PBE predicts that monoclinic Al₂GaInCu₄O₈ (P2/m) has an energy of mixing from Cu2InAlO4 and Cu2GaAlO4 in the Pnnm structure of 16.07 meV/atom.